Within HISS, an O vacancy with added H near the interface of amorphous SiO2 on amorphous InGaZnO4 (model 2) (1.3 Å into the amorphous InGaZnO4 from interface 2) (remark: one site in one model; a lower structure may be missing; the passivant doesn't stay bonded at the defect; its depth differs with its charge; not checked against measurements) is found to have a defect passivation energy, H2 molecule reference, mid-gap Fermi level of amorphous InGaZnO4 (negative = energy released) of -2.64 eV.